First-principles data

* MgTa₂C [R-3m]: PBEsol+SOC DOS within ~0.2 eV of EF 0.415 states/eV per atom, average Fermi velocity 2.582 10⁵ m/s